First-principles data

Within r2SCAN+rVV10, Ca7Ga3N2 [Cmmm] is found to have a volumetric mass density of 3.14 g/cm^3, a signed distance to the hull of all other phases (positive above) of 16 meV/atom, a cohesion energy of 3.58 eV per atom and a total DOS at the Fermi energy of 0.47 per eV per atom.
Within DFT (r2SCAN), Ba3Fe2WO9 [P63mc] is found to have a bulk modulus B of 128 GPa.
Within DFT (r2SCAN), orthorhombic LuRuB2 [Pnma] (face: (2 1 0), rich: Lu) is found to have a (210) surface energy γ for the lowest-energy termination at the lutetium-rich limit of 1.88 J/m^2 and a work function of the energetically preferred (210) termination in the lutetium-rich limit of 2.82 eV.
Within DFT (r2SCAN), the (110) surface of Ta3Al [Cmcm] (remark: on (110), next to Ta) is found to have a r2SCAN activation energy for dissociation of adsorbed NH3 of 0.88 eV and an ETS for NH3 dissociation in r2SCAN of -0.529 eV.